Computed values

r²SCAN+rVV10 predicts that the Ge4Se9 (102) surface (Pca21, orthorhombic) has an E_surf of 0.26 J/m². r²SCAN+rVV10 gives the Zr6Pd7Al16 (111) surface (Fm-3m, cubic) an E_surf of 1.92 J/m². a hydrogen-like model (on r²SCAN+rVV10's band mass) gives Pb_{As} in As2Te2S (R-3m, rhombohedral) (remark: a hydrogen-like estimate) an EA − E_VBM of the defect (HSE06) of 0.00 eV and a deepest defect transition level measured from the nearer of the VBM and CBM (HSE06) of 0.00 eV. G0W0@r²SCAN predicts that Cd4BeTe5 (I-4m2, tetragonal) has a theoretical G₀W₀ quasiparticle band gap of 2.07 eV. r²SCAN+rVV10 gives Ag8In7RhTe8Se8 (C2) a mean atomic volume of 29.3 Å³/atom. r2SCAN predicts that the Y5Ge4 (010) surface (Cmce, orthorhombic) has a WF of 2.95 eV. PBE0 predicts that X2-Sc2SiO5 (C2/c, monoclinic) has a theoretical Eg of 7.22 eV. r2SCAN gives the Sc2Zn2In (111) surface (P4/mbm, tetragonal) a WF of 3.81 eV. RPBE gives the (010) surface of InSn2Bi (Pmmn) a WF of 3.88 eV. r2SCAN predicts that CaPd3As2 (C2/m, monoclinic) has a bulk modulus of 109 GPa. r²SCAN+rVV10 predicts that Cu2ZnSnTe2Se2 (C2, monoclinic) has a magnetic moment of 0.00 μB per atom. HSE06+D3 gives Va_{S}⁰ in Li2Pb2S3 (R-3m, rhombohedral) (S-rich) a defect formation enthalpy ΔHf of 2.54 eV. r2SCAN predicts that SmMgAu (P-62m, hexagonal) has a bulk modulus of 73 GPa. PBEsol gives Heusler Mn2VGe (Fm-3m) an area-weighted mean surface energy from the Wulff construction of 2.51 J/m², a Wulff shape flatness of 1, a degree of elongation of the equilibrium particle shape of 1, a sphericity (Wulff construction) of 0.95 and an E_f of a 5 nm nanoparticle of -0.078 eV/atom. r²SCAN+rVV10 gives the (101) surface of LiGaSnSe4 (I-4) (remark: may be polar) an E_surf of 0.55 J/m². r²SCAN+rVV10 gives EuY2O4 (Fd-3m, cubic) a mean atomic volume of 16.3 Å³/atom.